First-principles data

At the DFT-LDA level, the (110) surface plane of Heusler SnFe2Ti [Fm-3m] (6.3 Å film) shows a near-Fermi-level density of states (DOS, window half-width ≈ 0.2 eV) of 1.180 states/eV per atom, a spin polarization near the Fermi level of -46.36 % and a max. atomic spin moment ms of 1.144 μB.

According to DFT (PBE), beta-LiPb [Pm-3m] has a near-Fermi-level density of states (DOS, window half-width ≈ 0.2 eV) of 0.358 states/eV per atom and a ⟨vF⟩ of 13.53 10⁵ m/s.

At the r2SCAN meta-GGA level, the (110) surface plane of TiTaC2 [P4/mmm] (4.4 Å film) shows a near-Fermi-level density of states (DOS, window half-width ≈ 0.2 eV) of 0.326 states/eV per atom.

At the DFT (PBEsol) level, the (010) surface plane of W4Ti [Fmmm] (4.5 Å film) shows a near-Fermi-level density of states (DOS, window half-width ≈ 0.2 eV) of 1.542 states/eV per atom.

At the DFT (PBE) level, the (110) surface plane of TiHfN2 [P4/mmm] (6.6 Å film) shows a near-Fermi-level density of states (DOS, window half-width ≈ 0.2 eV) of 0.402 states/eV per atom.

At the DFT (PBEsol) level, a (100) film of MoWSi4 (about 8 Å thick ({001} on the underlying tetragonal axes), with As for the outermost Si) shows a near-Fermi-level density of states (DOS, window half-width ≈ 0.2 eV) of 0.716 states/eV per atom.

According to r2SCAN+D3(BJ), the (110) surface plane of beta-AgLi [Pm-3m] (6.7 Å film) has a near-Fermi-level density of states (DOS, window half-width ≈ 0.2 eV) of 0.280 states/eV per atom.

At the RPBE level, the (100) surface of HfNi2Si2 [I4/mmm] (3.8 Å film) shows a near-Fermi-level density of states (DOS, window half-width ≈ 0.2 eV) of 0.567 states/eV per atom.

According to DFT (PBE), the (0001) surface of Li5Sn2 [R-3m] (6.6 Å film) has a near-Fermi-level density of states (DOS, window half-width ≈ 0.2 eV) of 0.429 states/eV per atom.

According to DFT (PBE), NiRuErSi2 [I-4m2] has a near-Fermi-level density of states (DOS, window half-width ≈ 0.2 eV) of 1.063 states/eV per atom, a spin polarization near the Fermi level of -58.96 % and a max. atomic spin moment ms of 2.565 μB.

According to optB88-vdW, a sheet of CrWSn2S8 [Pmm2] (1 layer) has a near-Fermi-level density of states (DOS, window half-width ≈ 0.2 eV) of 0.416 states/eV per atom.

At the DFT-LDA level, NiPtGeSi [P21/m] shows a near-Fermi-level density of states (DOS, window half-width ≈ 0.2 eV) of 0.351 states/eV per atom.